{"compound": "ordered Ga0.25In0.75As", "space_group": "P-3m1, No. 164", "system": "shear strain of +4.5% between the [1-100] and [0001] directions", "method": "r2SCAN", "remark": "doubtful", "density of states within about 0.2 eV of the Fermi level [states/eV per atom]": 0.372}
{"compound": "intermetallic Y2ScCu", "space_group": "P4mm, No. 99", "method": "HSE06", "volume [Å³ per atom]": 25.6}
{"compound": "beryllium telluride", "space_group": "P4_2/mnm, No. 136", "system": "P = 4 GPa", "method": "r2SCAN", "lattice constant a [Å]": 6.722, "lattice constant c [Å]": 3.953, "density [g/cm³]": 5.080, "mean distance to the nearest neighbour [Å]": 2.379, "shortest distance from Te to its first shell of neighbours [Å]": 2.379, "longest distance from Te to its first shell of neighbours [Å]": 2.430, "lab value": "BeTe (zincblende, F-43m) at ambient pressure: density = 5.09 g/cm³ (calculated (X-ray) density)"}
{"compound": "intermetallic CaCu2Sn", "space_group": "P4/mmm, No. 123", "method": "r2SCAN", "resistivity times mean free path, ρλ (in the basal plane) [10⁻¹⁶ Ω m²]": 13.33, "resistivity times mean free path, ρλ (along c) [10⁻¹⁶ Ω m²]": 5.905}
{"compound": "gold copper gallium selenide AuCuGa2Se4", "space_group": "I-4, No. 82", "method": "SevenNet-l3i5 (machine-learned potential)", "volume [Å³ per atom]": 24.1}
{"compound": "ZrZnIn2", "space_group": "P4/mmm", "system": "at 1.5 GPa", "method": "PBEsol", "calculated band gap [eV]": 0.00}
{"compound": "PtCoSi", "space_group": "P4/nmm", "method": "r2SCAN+rVV10", "density of states within about 0.2 eV of the Fermi level [states/eV per atom]": 0.693}
{"compound": "CoB", "space_group": "Pnma", "system": "-1.5% biaxial strain in the (010) plane", "method": "BLYP", "density of states within about 0.2 eV of the Fermi level [states/eV per atom]": 0.261, "energy relative to the unstrained cell [meV/atom]": 4.975, "mean in-plane stress, positive in tension [GPa]": -6.615}
{"compound": "ordered Mg0.5Cd0.5GeP1.5As0.5", "space_group": "P1, No. 1", "system": "+1.5% uniaxial deformation along [010]", "method": "PBEsol", "remark": "doubtful", "mean electronic relative permittivity": 11.93, "long-wavelength refractive index (mean over directions)": 3.454}
{"compound": "diniobium carbide", "space_group": "P-3m1, No. 164", "system": "-1.2% uniaxial deformation along [0001]", "method": "WC", "density of states within about 0.2 eV of the Fermi level [states/eV per atom]": 0.492, "mean Fermi velocity [10⁵ m/s]": 3.010}
{"compound": "MoPd6Al", "space_group": "P4/mmm", "method": "PBEsol", "density of states within about 0.2 eV of the Fermi level [states/eV per atom]": 0.663, "spin polarisation near the Fermi level [%]": 19.99, "shear modulus (Hill average) [GPa]": 91.81, "Young's modulus (Hill average) [GPa]": 240.6, "elastic constant C11 [GPa]": 300.0, "elastic constant C12 [GPa]": 171.0}
{"compound": "Ba5Au2O8", "space_group": "I4/mmm", "method": "SG4", "volume [Å³ per atom]": 17.0}
{"compound": "ordered SiTe1.5S0.5", "space_group": "Cm, No. 8", "method": "LDA", "remark": "doubtful: the gap is so narrow that the bands may be inverted", "hole mass (harmonic mean over directions) [m_e]": 0.981}
{"compound": "Zn2SrCs2Se3S", "space_group": "Cm, No. 8", "method": "r2SCAN", "lowest optical phonon at the zone centre (negative if imaginary) [cm⁻¹]": 44.57}
{"compound": "TaCs3O2S2", "space_group": "Imm2, No. 44", "system": "P = 2 GPa", "method": "WC", "calculated band gap [eV]": 3.32}
{"compound": "AuCs5O2S", "space_group": "P4/mmm, No. 123", "method": "GW (G0W0@HSE06)", "calculated smallest direct gap [eV]": 2.562}
{"compound": "ThRb2Cl4IBr", "space_group": "Cm, No. 8", "system": "in the Cs2ThCl4IBr lattice", "method": "r2SCAN", "remark": "without LO-TO splitting", "highest zone-center phonon frequency [cm⁻¹]": 282}
{"compound": "Pt3SSe5", "space_group": "R3, No. 146", "method": "r2SCAN", "density of states within about 0.4 eV of the Fermi level [states/eV per atom]": 0.149}
{"compound": "BaLaTe2", "space_group": "R-3m", "system": "-1% biaxial strain in the (0001) plane", "method": "HSEsol+SOC", "density of states within about 0.2 eV of the Fermi level [states/eV per atom]": 0.395, "mean Fermi velocity [10⁵ m/s]": 6.428, "energy relative to the unstrained cell [meV/atom]": 1.255, "mean in-plane stress, positive in tension [GPa]": -0.594}
{"compound": "intermetallic Y2AuZn", "space_group": "Pm, No. 6", "method": "PBEsol", "formation energy [eV per atom]": -0.61}
{"compound": "Au10CoNi", "space_group": "I4/mmm", "method": "r2SCAN", "remark": "not the ground state; without LO-TO splitting", "highest zone-center phonon frequency [cm⁻¹]": 213}
{"compound": "Sn2TiSe6", "space_group": "C2/m", "method": "rVV10", "remark": "without LO-TO splitting", "highest zone-center phonon frequency [cm⁻¹]": 243}
{"compound": "MoSTe", "space_group": "C2/m", "system": "on the lattice of HfSTe", "method": "r2SCAN+rVV10", "mean distance to the nearest neighbour [Å]": 2.580, "mean distance from the Mo site to its first shell of neighbours [Å]": 2.485}
{"compound": "intermetallic VCuAl2", "space_group": "P4/mmm, No. 123", "method": "PBEsol", "resistivity at 300 K [μΩ cm]": 9.2}
{"compound": "intermetallic TaAu", "space_group": "P4/nmm, No. 129", "system": "(2,2) superlattice", "method": "PBEsol", "density of states within about 0.4 eV of the Fermi level [states/eV per atom]": 0.824, "Drude plasma energy (mean over directions) [eV]": 4.292, "Drude plasma energy (in the basal plane) [eV]": 4.853, "Drude plasma energy (along c) [eV]": 2.856, "resistivity times mean free path, ρλ (mean over directions) [10⁻¹⁶ Ω m²]": 10.12, "resistivity times mean free path, ρλ (in the basal plane) [10⁻¹⁶ Ω m²]": 8.256}
{"compound": "HfTiSn2C4", "space_group": "P3m1", "method": "PBEsol", "bulk modulus [GPa]": 147}
{"compound": "ordered Ca0.25Sr0.75S", "space_group": "P4/mmm, No. 123", "method": "PBEsol", "bulk modulus [GPa]": 55}
{"compound": "orthorhombic-II hafnium oxide", "system": "-3% uniaxial deformation along [010]", "method": "PBEsol", "static dielectric constant": 24.6, "lab value": "unstrained HfO2 (phase not stated): static permittivity = 25 (298 K)"}
{"compound": "ordered Hf0.5Zr0.5B2", "space_group": "P6/mmm, No. 191", "method": "PET-OMAD-S (machine-learned potential)", "bulk modulus [GPa]": 222}
{"compound": "Au2CdSiSe2Te2", "space_group": "C2", "method": "B3LYP", "calculated band gap [eV]": 1.65}
{"compound": "ordered Cs0.25Rb0.25Na0.5Br0.25Cl0.75", "space_group": "Cm, No. 8", "method": "PBEsol", "calculated band gap [eV]": 4.11}
{"compound": "Cd2SnS3", "space_group": "Immm", "method": "rev-vdW-DF2", "density of states within about 0.4 eV of the Fermi level [states/eV per atom]": 0.117}